{"formula": "amorphous InGaZnO4", "case": "In atom (bonded to 6 O; 2.65 Å from the defect) at an O vacancy holding two H (charge +2; as one H on metal and a hydroxyl; the missing O was bonded to 3 In and 1 Zn; nearest metals In at 1.8 Å, Zn at 2.0 Å, In at 2.4 Å, In at 2.6 Å and Ga at 3.5 Å)", "xc": "r2SCAN", "remark": "such values missed their lab check, which had only other elements; a learned potential made the glass; includes a lasting rearrangement of the glass", "¹¹⁵In NQCC (C_Q) [MHz]": -399, "electric-field-gradient (EFG) asymmetry η": 0.45}